{"compound": "GaBP2", "space_group": "R3m, No. 160", "system": "point defect Cu_i^{0}, 28-atom supercell under +1% (0001) biaxial strain ({111} of the parent cubic lattice), pure-element chemical potentials", "method": "SevenNet-0 (machine-learned potential)", "formation enthalpy [eV]": 1.46}
{"compound": "Mo4Se5S3", "space_group": "P1, No. 1", "system": "point defect Se_S^{0} (site 1 of 3), 24 atoms per supercell, pure elements as reference", "method": "SevenNet-l3i5+D3(BJ) (machine-learned potential)", "formation enthalpy [eV]": 0.48}
{"compound": "BiSb3Te6", "space_group": "Cm, No. 8", "system": "point defect V_Te^{0} (site 4 of 6), 30 atoms per supercell, pure elements as reference", "method": "r2SCAN+rVV10", "remark": "doubtful: it includes the strain energy of another functional's geometry", "formation enthalpy [eV]": 1.45}
{"compound": "CaZrCo4Si4", "space_group": "C2/m", "system": "neutral Si-on-Co antisite (site 1 of 2), 30-atom cell, from the pure elements", "method": "GGA-PBEsol", "formation enthalpy [eV]": 1.18}
{"compound": "GeHf5N8", "space_group": "I-4", "system": "neutral H interstitial, 28-atom cell, from the pure elements", "method": "LDA", "remark": "doubtful: it includes the strain energy of another functional's geometry", "formation enthalpy [eV]": 0.24}
{"compound": "BAlP2", "space_group": "R3m, No. 160", "system": "point defect B_Al^{0}, 28 atoms per supercell, pure elements as reference", "method": "PET-OMat-S (machine-learned potential)", "formation enthalpy [eV]": 0.19}
{"compound": "InGa5P5As", "space_group": "P3m1, No. 156", "system": "point defect Ga_As^{0}, 48 atoms per supercell, pure elements as reference", "method": "SevenNet-l3i5 (machine-learned potential)", "formation enthalpy [eV]": 1.38}
{"compound": "Nb2Se3Te", "space_group": "P3m1, No. 156", "system": "point defect V_Se^{0} (site 1 of 3), +1% biaxial (0001) strain, 24-atom supercell, elemental reference states", "method": "LDA", "remark": "doubtful: it includes the strain energy of another functional's geometry", "formation enthalpy [eV]": 2.70}
{"compound": "Mg2GeSiO6", "space_group": "R3, No. 146", "system": "point defect V_O^{0} (site 1 of 2), 40 atoms per supercell, pure elements as reference", "method": "GGA-PBE", "remark": "doubtful: it includes the strain energy of another functional's geometry", "formation enthalpy [eV]": 5.68}
{"compound": "In6Se5S", "space_group": "P1", "system": "neutral In vacancy (site 2 of 6), 36-atom cell, from the pure elements", "method": "SevenNet-l3i5+D3(BJ) (machine-learned potential)", "formation enthalpy [eV]": 1.67}
{"compound": "wurtzite ZnSe", "space_group": "P63mc", "system": "neutral Se vacancy, 36-atom cell, Se-rich", "method": "GGA-PBE", "formation enthalpy [eV]": 3.49}
{"compound": "rutile (titanium(IV) oxide)", "system": "point defect V_Ti^{0}, O-rich case, periodic cell with 48 atoms", "method": "GGA-PBE", "remark": "doubtful", "formation enthalpy [eV]": 5.17}